First-principles data

When one impact of a neutral 50 eV Ar atom on (0001) face of α-quartz SiO2 bearing 9.7 geminal Si–OH per nm², after 5.6 HF per nm² were added (0° incidence, aim 0.1 Å from the highest Si atom, line of flight 0.63 Å from O at +3.1 Å and 0.63 Å from H at +2.6 Å relative to the top, T_slab = 0 K) is calculated with r2SCAN molecular dynamics (remark: not checked against measurements; one trajectory, not a mean), the exit angle of the H2O (loose before the impact) ejected from the front (from the normal) is 49 degrees, the exit angle of the O2H4 (stretched, or already in pieces) (from the loose H3O and H2O) ejected from the front (from the normal) is 21 degrees, the exit angle of the reflected Ar (from the normal) is 26 degrees and the scattering angle of the reflected Ar (from its incident direction) is 154 degrees.